First-principles data

r2SCAN+rVV10+SOC gives a neutral Te interstitial in Ga8Te3Se5 in Pm (32-atom cell, from the pure elements) (remark: doubtful: it includes the strain energy of another functional's geometry) a formation energy of 1.96 eV.